Compound  Space group  Case  Method  Remark  Result
clean wz-ZnO(10-10) surface  -  surface Zn atom (bonded to 3 O, and to O of the adsorbate; level with the adsorbate-free surface's top heavy atom) beside intact adsorbed EtOH, surface coverage 0.75 nm⁻²  HSE06 ΔSCF on r2SCAN+rVV10 geometries  its calibration, in a metal, may not carry over  BE(Zn 2p3/2) relative to E_vac of the surface prior to adsorption (single-line experimental calibration) 1026.37 eV
outward diffusion of F at the Si-terminated PtSi(011) surface  -  axes b < a < c, 1.3 F atoms/nm², from its most stable site up to 2.37 Å deep to that on the surface  r2SCAN+rVV10 on rescaled rev-vdW-DF2 geometries  not checked against measurements; the saddle leads to a state with a displaced host atom  overall electronic energy barrier (w/o ZPVE) 1.38 eV
gaseous Cr(C2H4)(CO)4⁺  -  cation of: tetracarbonyl(ethylene)chromium  ωB97M-V//ωB97X-D3(BJ)  a ground state's spin is unsure  GS spin multiplicity 4
S at the (11-22)[1-100] symmetric tilt grain boundary in hcp Ru  -  substituting for Ru, 1.06 solute atoms per nm²  r²SCAN  -  shortest S-Ru contact 2.33 angstrom; net atomic charge of the S solute from Bader analysis -0.57 e; additional expansion perpendicular to the boundary plane vs. the clean boundary -0.01 angstrom
the reaction WF6(g) + 3 chd(g) → W(s) + 3 C6H6(g) + 6 HF(g)  -  chd: 1,3-cyclohexadiene  RPBE//rev-vdW-DF2  this method missed its lab check, putting depositions too far uphill  ΔEel for the reaction 1.69 eV; ΔrG at 200 °C, pi = 1 bar for every gas -1.72 eV; ΔrG at 300 °C, pi = 1 bar for every gas -2.38 eV; ΔrG at 400 °C, pi = 1 bar for every gas -3.05 eV
CHCNH adsorbed on the Co/Si termination of CoSi₂(110)  -  -  rev-vdW-DF2  -  Bader charge on the adsorbate (net) -1.31 e; work-function difference between the surface with and without the adsorbate, one adsorbate per 1.21 nm² -0.53 eV; harmonic ν_max of the adsorbate 3348 cm^-1
single Hf adatom on the Pt(100) surface  -  -  PBEsol  the same calculation in r2SCAN+rVV10 missed its lab check on barriers  minimum activation energy for surface diffusion by hopping 1.612 eV; exchange diffusion barrier with a surface atom 0.698 eV
amorphous SiO2 with 4.1 OH per nm²  -  reaction O-H* + SiH3Cl → O-SiH3* + HCl (first ligand exchange), 1.45 nm² cell  HSE06-D3(BJ)//r2SCAN+rVV10 with a CCSD(T) cluster correction  r2SCAN+rVV10 missed its lab check on barriers; one patch of a glass that a learned potential made  forward barrier from the adsorbed state 1.17 eV; transition-state energy relative to the separated reactants 0.55 eV; E(TS) − E(adsorbed products) 1.18 eV; effective activation barrier E_eff (maximum height of any state above any preceding state, desorption included) 1.17 eV
HfZrO4  Pc  W on Hf's site next to interstitial H, net spin 0 μB at charge +3 and 1 μB at charge +2  HISS + one-dimensional multiphonon theory with HSE06 coupling  the pair isn't bound at some charges; from an extrapolated curve; other routes probably dominate; such values missed their lab check badly, and real capture can be far faster  direct MPE electron capture cross section at room temperature (initial charge +3) 1.4e-24 cm²
t-Hf₀.₅Zr₀.₅O₂ (P42/nmc)  -  Hf₁₆Zr₁₆O₆₄ SQS supercell, one configuration, matched to the polar phase's (101) plane at +1% biaxial strain, own lowest-energy orientation  PBEsol  the same calculation in r2SCAN+rVV10 missed its lab check  relative energy with respect to the ferroelectric Pca2_1 film 47.2 meV per formula unit
the gas-phase ligand exchange ZrHF3 + BH3 → ZrH2F2 + BH2F  -  -  ωB97X-D3(BJ)  -  length of the newly formed Zr–H bond in the first product 1.85 angstrom; Mayer bond order of the new Zr-H bond in the first product 0.96; Zr Hirshfeld charge (first product) 0.87 e; interatomic distance R(B-F) of the newly created bond in the second product 1.32 angstrom; MBO(B–F) for the new bond in the second product 1.21; Hirshfeld charge of the boron atom in the second product 0.26 e
H₃O⁺-mediated Zr–O bond hydrolysis in Zr(OH)₃–OZr(OH)₃ (ZrO₂ cluster model) in aqueous solution  -  microsolvated by 3 additional H2O, c(etchant) = 1 mol/L, bond hydrolysis  LC-ωPBE-D3(BJ)/SMD//B3LYP-D4  this method missed its lab check; includes the metal's uptake of water; the metal may hold too few waters; forms with a further bridge, which can be much lower, were left out  free energy of the pre-reaction complex with respect to the isolated reactants at 25 °C -103.5 kJ mol⁻¹; Gibbs energy of activation Δ‡G from separated reactants (zirconium–oxygen bond cleavage, T = 25 °C) -52.3 kJ mol⁻¹
HfO₂/SiO₂/Si₀.₇₅Ge₀.₂₅(001) (channel strained to Si)  -  Si atom (bonded to 1 P at 2.33 Å, 2 Si at 2.37 to 2.39 Å and 1 Ge at 2.41 Å; bonded to the added P; 4.5 Å into the Si0.75Ge0.25 from the Si0.75Ge0.25/SiO2 interface at the channel's upper face) at P on Si's site with added H (charge 0; 1.9 Å into the Si0.75Ge0.25 from the Si0.75Ge0.25/SiO2 interface at the channel's upper face) in a stack  r2SCAN ΔSCF on HSE06 geometries  atoms' shifts narrowly missed their lab check; one small model of the interface; the alloy is an ordered stand-in; the frozen core made Si's shifts 12% too large in test molecules  ΔEB(Si 2p) relative to the same atom in the defect-free system 0.54 eV
otherwise H-covered Si(001)-2×1  -  band of the bend of SiH bonded to Ge and two Si (2 modes per cell) at the reacting site after the step Ge2H6(g) → Ge2H5* + H* (at the two atoms of one dimer (bare Si and bare Ge)), 2.4 nm² cell  r2SCAN+rVV10  not checked against measurements; the product may have lower forms  infrared band strength per cell for out-of-plane polarisation 3.6 km/mol
cleavage of hydrogen from surface-bound PH₂, with PH and H both staying adsorbed, on Mo₅Si₃(110) terminated by silicon  -  -  harmonic transition-state theory on RPBE//rev-vdW-DF2  the barrier may be too low, as DFT didn't follow the whole path  log10 of the rate constant of the forward reaction in s⁻¹ at 200 °C 3.3; log10 of the rate constant of the forward reaction in s⁻¹ at 300 °C 5.0; log10 of the rate constant of the forward reaction in s⁻¹ at 400 °C 6.3; log10 of the site-normalized backward rate constant in s⁻¹ at unit coverages, 300 °C 6.2
gaseous NbPhCl4⁻  -  doublet, anion of: tetrachloro(phenyl)niobium  ωB97X-D3(BJ)  -  Hirshfeld partial charge on niobium 0.60 e; Hirshfeld population charge on the phenyl ligand -0.36 e; lowest Hirshfeld partial charge on any Cl atom -0.35 e; most positive stockholder (Hirshfeld) charge of any Cl atom -0.27 e; Hirshfeld ρs(Nb) 0.80; Hirshfeld spin density on the phenyl group 0.06
monoclinic ordered Ga₀.₁₂₅Al₀.₈₇₅N  Cm  Li atom occupying an Al lattice site (LiAl), ordered alloy structure, 2a position with 4 bonds to N averaging 1.90 Å in the host, growth conditions minimizing the defect formation energy, μ − μ(element) = -0.56 eV for Li and -2.23 eV for Al  r2SCAN with HSE06 band edges  a lower state may be missing; not checked against measurements  ΔEf(q = -2) with the Fermi energy at the VBM 7.68 eV; formation energy with the Fermi level at midgap 2.45 eV
Fe on B's site in free-standing monolayer h-BN  -  -  rev-vdW-DF2  depends on the cell's size; a lower bound, as the guest's own compounds aren't counted; not checked against measurements  E^f(q = 0) at the B-rich limit, Fe chemical potential set by bulk bcc Fe 6.39 eV; E^f(q = 0) at the N-rich limit, Fe chemical potential set by bulk bcc Fe 3.84 eV
β-Si₃N₄(0001) functionalized with NH₂ at 6.0/nm² and NH at 6.0/nm²  -  band of the antisymmetric Si-N stretch of N bonded to Hf and two Si (one mode per cell) at the reacting site before the step N-HfCl(NH2)2* + NH3 → N-Hf(NH2)3* + HCl (earlier: HfCl4 binds at N-H and loses Cl as HCl, then NH3 replaces the grafted group's Cl with NH2, releasing HCl (twice)), supercell cross-section 1.5 nm²  r2SCAN+rVV10  -  average interatomic distance in the bonds that stretch 1.689 angstrom; Cartesian spring constant between the bonded atoms along the internuclear axis 21.3 eV/Å²; relative contribution of the named vibration to the band 65 %
amorphous indium gallium oxide with an atomic In:Ga ratio of 1:5  -  O atom (neighbours Ga at 1.77 Å (which has 4 O), Ga at 1.82 Å (3 O); 2.96 Å from the defect) at an O vacancy (charge 0; the missing O was bonded to 3 Ga; nearest metals Ga at 1.5 Å, Ga at 1.5 Å, Ga at 3.4 Å, Ga at 3.7 Å and Ga at 3.7 Å), broadened by 1 eV, energy scale aligned to the experimental peak of ZnO  r2SCAN with a full core hole  such values missed their lab check; a learned potential made the glass; includes a lasting rearrangement of the glass  location of the 5th of 5 maxima in the O K-edge absorption cross-section 546.6 eV
zincblende gallium arsenide  -  Cu–N complex (CuGa–NAs), charge -2, atom: N with 3 Ga at 1.99 Å and 1 Cu at 2.10 Å, part of the defect  r2SCAN ΔSCF  such values missed their lab check; one k-point can split like atoms by about 0.3 eV  N 1s XPS chemical shift vs. N on the As site (q = 0) -0.91 eV; initial-state N 1s binding-energy shift with respect to the N_As defect with charge 0 -1.03 eV; N 1s XPS shift due to final-state effects (referenced to nitrogen substituting for arsenic in the 0 charge state) 0.12 eV
CuBe  Pm-3m  in tension along [110], other stresses relaxed  PBEsol  the same calculation in r2SCAN missed its lab check; in r2SCAN an instability sets in before the peak  ideal tensile strength σ_ideal at the first Cauchy stress maximum 30.8 GPa
4H-SiC (P63mc) with a substitutional V concentration of 1.3×10²¹/cm³ (2.78% of Si lattice sites)  -  neutral dopant in a periodic supercell, quasi-cubic site with 4 C neighbors, undoped r2SCAN lattice parameters, Cs site symmetry, without SOC  r²SCAN  not checked against measurements; another form is close in energy, and other methods may prefer it  shift due to doping of the lowest-lying minority-spin state of the split conduction band minimum (CBM) -0.219 eV; spectral weight of the lowest level of the split conduction band edge (minority spin) 45 %; doping-induced shift of the second-lowest level of the split conduction band edge (minority spin) 0.124 eV; 2nd-lowest Ec sublevel spectral weight (minority spin) 46 %
(111)-oriented rocksalt-TaN/fcc-Rh heterointerface with N termination on the TaN side  -  stacking from bottom to top, 3:4 coincidence cell, strain ≤ 0.1%, close-packed rows rotated by 30° from one crystal to the next  r²SCAN  this method missed its lab check; an idealized interface; a layer is distorted or partly rebuilt; counted to the lower form of the bare face; it has moments that may be an artifact  interfacial work of adhesion between the TaN underlayer and the Rh overlayer 2.90 J/m2
single Cr adatom on the Cu(110) surface  -  -  transition-state theory on RPBE with r2SCAN+rVV10's prefactor  the same calculation in r2SCAN+rVV10 missed its lab check on barriers; the prefactor is assumed, and may be tenfold off  surface exchange rate per path for the adatom at 25 °C 1.6e+08 s⁻¹; surface exchange rate per path for the adatom at 100 °C 1.1e+09 s⁻¹; surface exchange rate per path for the adatom at 250 °C 9.3e+09 s⁻¹; surface exchange rate per path for the adatom at 400 °C 3.1e+10 s⁻¹
wurtzite gallium nitride  P6₃mc  Fe–N complex (Fe_Ga–Nᵢ), charge +1, spin 5/2, about C1 symmetry, nucleus: N with 1 N at 1.25 Å, 1 Fe at 1.90 Å and 1 Ga at 1.91 Å, part of the defect, 1.9 Å from the atom with the most spin  HSE06  a state with opposed spins is lower; not HSE06's ground state  ¹⁴N principal hyperfine coupling constant (smallest in magnitude) 1.97 MHz; intermediate-magnitude principal value of the ¹⁴N hyperfine tensor -1.98 MHz; largest-magnitude principal value of the ¹⁴N hyperfine tensor 21.0 MHz; core-polarization contribution to the ¹⁴N isotropic hyperfine coupling constant -4.60 MHz
Mo  Im-3m  C-H pair (interstitial C and interstitial H), 108-site supercell, 3.06 Å apart, sharing 1 host neighbour, C beside 6 Mo, H beside 4 Mo  PBEsol on rescaled r2SCAN geometries  not checked against measurements; the interaction reaches far, so further shells and periodic images may matter  binding energy (positive for attraction) -0.060 eV
Ti(N(CH3)2)3Cp adsorbed on N/Ti-terminated TiN(100)  -  -  detailed balance with unit sticking on optB88-vdW//rev-vdW-DF2  the same calculation in rev-vdW-DF2 missed its lab check on binding energies  log10 of the thermal desorption rate constant k_des in s⁻¹ at 200 °C 8.2; log10 of the thermal desorption rate constant k_des in s⁻¹ at 300 °C 10.6; log10 of the thermal desorption rate constant k_des in s⁻¹ at 400 °C 12.2
m-hafnium oxide  -  Ta–H complex (Ta_Hf–Hᵢ), spin-1/2 center with charge +1 and roughly C1 symmetry  r2SCAN on HSE06 geometries  this charge is never the stable one  total hydrogen spin population 0.02 electrons; total hafnium spin population 0.08 electrons; total oxygen spin population 0.25 electrons; total tantalum spin population 0.65 electrons
cubic rhodium (Rh)  Fm-3m  random substitution of rhodium by germanium, N_defects/N_sites = 12.0/100, static ions, directional average  r2SCAN + Kubo-Greenwood on PBEsol geometries  -  residual (zero-temperature) resistivity 44.4 μΩ·cm; residual electrical resistivity normalized by defect concentration 3.7 μΩ cm per % of sites
chd(ads) → cyclo[CH₂CHCHCHCHCH](ads) + H(ads) on CO-precovered Ir(111) (5.8 CO per nm²)  -  1.03 nm² cell, chd: 1,3-cyclohexadiene  rev-vdW-DF2  this method missed its lab check on clean surfaces' barriers; the layer rearranges into a higher form than its reference, and a lower one may exist  energy barrier for the surface reaction from the adsorbed initial state 0.59 eV; ETS(covered) − ETS(clean), both relative to the gas phase 0.84 eV
interstitial O near the interface of SiO2 on 4H-SiC(1-100)  -  0.1 Å into the amorphous SiO2 from interface 2, bonded to 1 C + 2 Si at charge +2, bonded to 2 Si at charge -2  HISS  one site in one model; the same calculation in HSE06 missed its lab check  defect effective U parameter centered on charge state +1 0.94 eV